| compound | case | theory | remark | result |
|---|---|---|---|---|
| Si–N bond-breaking reaction between H3PO4 and Si(OH)3-NHSiH3 (silicon nitride in the cluster approximation) under aqueous conditions | 6 extra explicit H2O, [etchant] = 1 M, associative pathway | PBE0-D3(BJ)/SMD//B3LYP-D4 | this method missed its lab check | Gibbs energy of the reactant complex relative to the separated reactants (25 °C) 11.7 kJ/mol; Gibbs energy of the first transition state relative to the separated reactants (Si-O forms, 25 °C) 38.4 kJ/mol; Gibbs energy of the intermediate relative to the separated reactants (adduct, 25 °C) 4.5 kJ/mol; Gibbs energy of the second transition state relative to the separated reactants (Si-N breaks, 25 °C) 29.9 kJ/mol; Gibbs energy of the product complex relative to the separated reactants (25 °C) -29.7 kJ/mol |
| the aqueous cleavage of the Sc-O bond of Sc(OH)2(H2O)-OSc(OH)2(H2O) (a cluster model of Sc2O3) by water | 3 further explicit waters, in pure water, hydrolysis | r2SCAN-D4/SMD//B3LYP-D4 | this method missed its lab check; includes the metal's uptake of water; the metal may hold too few waters; forms with a further bridge, which can be much lower, were left out | Gibbs energy of the reactant complex relative to the separated reactants (25 °C) -67.5 kJ/mol; Gibbs energy of the transition state relative to the separated reactants (Sc-O breaks, 25 °C) -37.7 kJ/mol; Gibbs energy of the product complex relative to the separated reactants (25 °C) -45.5 kJ/mol |
| F⁻-induced Ge–Si bond scission in the SiGe model cluster Ge(OH)F2-SiH3 in water | 3 extra explicit H2O, [etchant] = 1 M, associative pathway | LC-ωPBE-D3(BJ)/SMD//B3LYP-D4 | this method missed its lab check | Gibbs energy of the reactant complex relative to the separated reactants (25 °C) 22.9 kJ/mol; Gibbs energy of the intermediate relative to the separated reactants (adduct, 25 °C) 5.2 kJ/mol; Gibbs energy of the second transition state relative to the separated reactants (Ge-O forms, Ge-Si breaks and H transfer, 25 °C) 166.3 kJ/mol; Gibbs energy of the product complex relative to the separated reactants (25 °C) -20.2 kJ/mol |
| oxidation of SiF3-SiH3 (a cluster analogue of silicon) at its Si-Si linkage by H2O2 plus NH3 in aqueous media | 1 mol dm⁻³ preassociated etchant, 3 further water molecules treated explicitly, oxidation in more than one elementary step | LC-ωPBE-D3(BJ)/SMD//B3LYP-D4 | this method missed its lab check | Gibbs energy of the reactant complex relative to the separated reactants (25 °C) 31.6 kJ/mol; Gibbs energy of the first transition state relative to the separated reactants (Si-O forms, 25 °C) 36.2 kJ/mol; Gibbs energy of the first intermediate relative to the separated reactants (adduct, 25 °C) 29.2 kJ/mol; Gibbs energy of the second intermediate relative to the separated reactants (adduct, 25 °C) -16.3 kJ/mol; Gibbs energy of the third transition state relative to the separated reactants (Si-O forms, Si-Si breaks, O-O breaks and H transfer, 25 °C) 39.7 kJ/mol; Gibbs energy of the product complex relative to the separated reactants (25 °C) -566.1 kJ/mol |